{"compound": "NaSr2AgCl6", "space_group": "R3", "method": "DFT-r2SCAN", "density [g/cm³]": 3.042, "mean distance to the nearest neighbour [Å]": 2.757, "lattice constant a [Å]": 7.147, "lattice constant c [Å]": 19.20, "mean distance from the Ag site to its 6 nearest neighbours [Å]": 2.802}
{"compound": "Ti2NbSb", "space_group": "Ama2", "method": "DFT-PBEsol", "lowest optical phonon at the zone centre (negative if imaginary) [cm⁻¹]": 97.05}
{"compound": "Sc5GaN6", "space_group": "P2/m", "method": "DFT-r2SCAN", "volume [Å³ per atom]": 11.2}
{"compound": "θ-manganese mononitride", "system": "+0.8% biaxial strain in the (001) plane", "method": "optPBE-vdW", "magnetic moment [μB per atom]": 0.00}
{"compound": "fergusonite lutetium niobate", "space_group": "C2/c", "method": "DFT (LDA)", "remark": "doubtful: it includes the strain energy of another functional's geometry", "formation energy [eV per atom]": -3.45}
{"compound": "ordered Sn0.875Ge0.125", "space_group": "Cm", "system": "at 6 GPa", "method": "PET-OMat-S (machine-learned potential)", "volume [Å³ per atom]": 31.1}
{"compound": "LaPt3", "space_group": "Pm-3m", "method": "DFT-r2SCAN", "electron-phonon coupling constant λ": 0.261, "electrons' mean free path at 300 K [nm]": 12.10}
{"compound": "InGa2Al3P6", "space_group": "P3m1", "method": "DFT (LDA)", "electron effective mass [electron masses]": 0.15}
{"compound": "Ba4N2FI", "space_group": "R-3m", "system": "on the lattice of Ba4N2FBr", "method": "DFT-r2SCAN", "mean distance to the nearest neighbour [Å]": 2.877, "mean distance from the I site to its 6 nearest neighbours [Å]": 3.568}
{"compound": "Ta5Mo", "space_group": "P-3m1", "method": "r2SCAN+SOC", "density of states within about 0.2 eV of the Fermi level [states/eV per atom]": 1.102}
{"compound": "ordered Sn3.5Ge1.5Pb", "space_group": "P3m1", "method": "DFT-PBEsol", "theoretical band gap [eV]": 0.00}
{"compound": "SrCa2In2As4", "space_group": "C2/m", "method": "DFT-r2SCAN", "lattice constant a [Å]": 14.39, "lattice constant b [Å]": 4.284, "lattice constant c [Å]": 10.98, "density [g/cm³]": 4.410, "mean distance to the nearest neighbour [Å]": 2.748, "β of the conventional cell [°]": 129.2}